DFT results

DFT (r2SCAN) run on low-density amorphous structure of InGaZnO₄ at 4.75 grams per cubic centimetre, Ga atom (bonded to 4 O; 3.08 Å from the defect) at an O vacancy (charge +2; the missing O was bonded to 2 In, 1 Ga and 1 Zn; nearest metals Ga at 2.1 Å, In at 2.2 Å, In at 2.7 Å, Zn at 2.9 Å and Ga at 3.1 Å) (remark: such values missed their lab check; a learned potential made the glass; includes a lasting rearrangement of the glass) finished: quadrupole coupling C_Q of ⁷¹Ga = 22.7 MHz, field-gradient asymmetry η = 0.27
HSE06 on r2SCAN geometries run on amorphous Ga2O3, Ga atom (bonded to 6 O; 3.77 Å from the defect) at interstitial H (charge -1; as H on metal; nearest metals Ga at 1.6 Å, Ga at 2.1 Å, Ga at 2.8 Å, Ga at 2.8 Å and Ga at 3.5 Å) (remark: such values missed their lab check; a learned potential made the glass; usually not the lowest form at this charge; the sign means little, as η is near 1) finished: quadrupole coupling C_Q of ⁷¹Ga = -18.8 MHz
LAK on r2SCAN geometries run on amorphous 1:3:2 indium-gallium-zinc oxide, Ga atom (bonded to 4 O at 1.80 to 1.88 Å), defect-free, quenched sample 1 (remark: such values missed their lab check; a learned potential made the glass) finished: quadrupole coupling C_Q of ⁷¹Ga = 23.0 MHz
LAK on r2SCAN geometries run on amorphous 2:2:1 indium-gallium-zinc oxide, Ga atom (bonded to 4 O; 3.61 Å from the defect) at interstitial H (charge +1; as a hydroxyl; nearest metals In at 2.6 Å, Ga at 2.6 Å, In at 2.7 Å, Ga at 2.7 Å and Ga at 3.0 Å) (remark: such values missed their lab check; a learned potential made the glass) finished: quadrupole coupling C_Q of ⁷¹Ga = 9.0 MHz
r2SCAN with semicore states run on amorphous 1:2:1 indium-gallium-zinc oxide, Ga atom (bonded to 4 O at 1.85 to 1.91 Å), defect-free, quenched sample 3 (remark: such values missed their lab check; a learned potential made the glass) finished: quadrupole coupling C_Q of ⁷¹Ga = 20.7 MHz
DFT (r2SCAN) run on amorphous 2:1:1 indium-gallium-zinc oxide, Ga atom (bonded to 6 O at 1.87 to 2.24 Å), defect-free, quenched sample 1 (remark: such values missed their lab check; a learned potential made the glass) finished: quadrupole coupling C_Q of ⁷¹Ga = 8.1 MHz, field-gradient asymmetry η = 0.65
LAK on r2SCAN geometries run on amorphous In-Ga oxide (In:Ga = 1:2), Ga atom (bonded to 4 O; to 5 O without the defect; 1.79 Å from the defect) at an O vacancy (charge +2; the missing O was bonded to 1 In and 2 Ga; nearest metals Ga at 1.8 Å, Ga at 2.2 Å, In at 2.7 Å, Ga at 3.5 Å and Ga at 3.5 Å) (remark: such values missed their lab check; a learned potential made the glass; includes a lasting rearrangement of the glass) finished: quadrupole coupling C_Q of ⁷¹Ga = 17.0 MHz